First-principles data

Within r²SCAN+rVV10 with HSE06 band edges, barium zinc fluoride (010) (Cmc2₁) on top of ScAl₃N₄(010) (Cm) [wurtzite (11-20)] is found to have a valence offset (film less substrate) of -3.64 eV and a conduction offset (film less substrate) of -1.51 eV.
Within r²SCAN+rVV10 with HSE06 band edges, Fm-3m Al(111) on R-3m B(10-11), fit 3 (remark: this method failed a lab check: a barrier's change between two metals on one substrate) is found to have an electron barrier of 1.36 eV and a hole barrier of 0.691 eV.
Within r²SCAN+rVV10, P-3m1 HfTe2(0001) on Fm-3m BaTe(100) (remark: this method failed a lab check: work of separation) is found to have a work of separation of 0.341 J/m².
Within r²SCAN+rVV10, P-3m1 MgBr2(0001) on I41/amd HfSiO4(100) is found to have a work of separation of 0.246 J/m², a shortest distance across of 3.18 Å and an interface dipole of -0.130 eV.
Zr₃Al₃C₅(0001) (P6₃/mmc) on a boron arsenide (110) (F4̄3m) substrate, fit 3 was studied in r²SCAN+rVV10 with HSE06 band edges (remark: this method failed a lab check: a barrier's change between two metals on one substrate), where its electron barrier equals 1.50 eV and its hole barrier equals 0.257 eV.
Within r²SCAN+rVV10, CuAu₃(111) (Pm3̄m)/cadmium diarsenide (110) (I4₁22) (remark: this method failed a lab check: work of separation) is found to have a work of separation of 1.13 J/m².
TiW(100) (Fd3̄m) [bcc (100)] on an aluminum nitride (101̄0) (P6₃mc) substrate was studied in r²SCAN+rVV10 with HSE06 band edges (remark: this method failed a lab check: a barrier's change between two metals on one substrate), where its electron barrier equals 2.01 eV and its hole barrier equals 3.63 eV.
a hafnium diselenide/platinum ditelluride van der Waals heterostructure was studied in r²SCAN+rVV10 (remark: unreliable, as it has next to no gap), where its binding energy equals 14.5 meV/Å², its spacing equals 3.58 Å and its interface dipole equals 0.148 eV.